First-principles data

r²SCAN predicts that the In_Si-H_i complex in Si (defect charge 0, near-Cs geometry, strictly C1) has a length of the H–Si bond at the defect center in a supercell of 64 lattice sites with single-k-point sampling of 1.489 Å and a total spin magnetic moment of 0 μ_B.